r²SCAN+rVV10 gives Cd incorporated on the In sublattice in Cl1 Hg1 In1 in #139 (1 of 10 replaced) a lattice constant a of 4.292 Å, a lattice constant c of 17.60 Å, a mean distance from the doped site to its 9 nearest neighbours of 3.108 Å and a change in volume per atom of -1.780 %.
PBEsol gives Al3 Ga3 Y2 in #166 an energy of formation of -0.5 eV/atom.
PBEsol predicts that the (100) Pr1 Rh2 Si2 surface in #139 (slab thickness = 4.0 Å) has a net moment of 0.5 μB/atom.
HSE06 predicts that Cd incorporated on the Zn sublattice in Pt6 Sc1 Zn1 in #123 (1 of 4 replaced) has a substitution energy of 0.7 eV.
TM predicts that Li incorporated on the Zn sublattice (next to 1 Ge and 4 Zn) in Ge3 Sr2 Zn5 in #35 (1 of 15 replaced) has a density of states within about 0.4 eV of the Fermi level of 0.267 states/eV per atom.
HSE03 predicts that vanadium incorporated on the Sc sublattice in NiAs-type scandium monotelluride (1 of 24 replaced) has a net spin moment of the cell of 2.277 μB and a largest spin moment on one atom of 2.719 μB.
PET-OMAD-S (machine-learned potential) gives MoPt5Cu4 in P4/mmm (remark: without LO-TO splitting) a top optical phonon of 230 cm-1.
r²SCAN gives Zr2TiVC4 in R3m a density of states within about 0.4 eV of the Fermi level of 0.269 states/eV per atom.
r²SCAN predicts that Hg1 Ir2 Mo1 in #123 has a density of states within about 0.4 eV of the Fermi level of 0.567 states/eV per atom, a shear modulus (Hill average) of 89.91 GPa, a Young's modulus (Hill average) of 238.1 GPa, an elastic constant C11 of 438.6 GPa, an elastic constant C12 of 114.6 GPa and an elastic constant C13 of 158.3 GPa.
r²SCAN gives Au1 Ba1 In2 Si1 in #42 a density of states within about 0.4 eV of the Fermi level of 0.334 states/eV per atom.
HSE06 predicts that a neutral Te vacancy in a sheet of InSiTe3 (30-atom cell) (remark: doubtful) has an ionization energy of 5.6 eV.
r²SCAN gives Au3 Sc3 Sn2 Zn1 in #38 a density of states within about 0.4 eV of the Fermi level of 0.384 states/eV per atom.
r²SCAN gives the (11-20) Co1 P2 W1 surface in #194 (slab thickness = 8.2 Å) a surface energy of 2.4 J/m2.
HSE06 predicts that a neutral In-site vacancy in Cu1 In1 Ni2 in #119 (32-site supercell) (remark: doubtful: the average over energy may be far from the value at the Fermi level itself, and can even change the other way) has a density of states within about 0.4 eV of the Fermi level of 0.432 states/eV per atom.
r²SCAN gives a neutral Se-site vacancy (site 1 of 4) in Cr5 Na1 Se8 in #12 (28-site supercell) a net spin moment of the cell of 32 μB and a largest spin moment on one atom of 3.426 μB.
MACE-MPA-0 (machine-learned potential) gives PrB4 (praseodymium tetraboride) in #127 an energy of formation of -0.6 eV/atom.
r²SCAN+SOC gives In incorporated on the Zn sublattice in Au1 Cu4 Zn4 in #139 (1 of 12 replaced) a density of states within about 0.4 eV of the Fermi level of 0.264 states/eV per atom.
r²SCAN+SOC predicts that a neutral In-site vacancy (site 4 of 8) in Au5 In8 Sb2 in #8 (pure-element reservoirs, 45-atom supercell) (remark: doubtful: it includes the strain energy of another functional's geometry) has a defect formation energy of 0.1 eV.
HSE06 predicts that the (11-20) surface of CrWCN in P3m1 (4.2 Å film) (remark: doubtful) has a work function of 4.1 eV.
r²SCAN+SOC predicts that As incorporated on the Ge sublattice in Ca1 Ge2 Pd5 Y1 in #123 (1 of 8 replaced) has a density of states within about 0.4 eV of the Fermi level of 0.438 states/eV per atom.
HSE06 gives the (010) Cd1 Hg2 S3 surface in #9 (slab thickness = 18.6 Å) a mean distance to the nearest neighbour of 2.518 Å, a distance between the film's outermost nuclei of 17.04 Å and a shortest distance between two atoms of 2.465 Å.
BEEF-vdW gives a neutral Ga-on-In antisite defect (site 2 of 2) in Al4 Ga1 In3 N8 in #81 (pure-element reservoirs, 32-atom supercell) (remark: doubtful: it includes the strain energy of another functional's geometry) a defect formation energy of -1.3 eV.
r²SCAN gives the (100) surface of TaNbGe4 in C2/m (8.5 Å film) a work function of 4.3 eV.
OFR2 gives a neutral Te-site vacancy in Ir1 Te2 Zr6 in #157 (27-site supercell) a density of states within about 0.4 eV of the Fermi level of 0.878 states/eV per atom.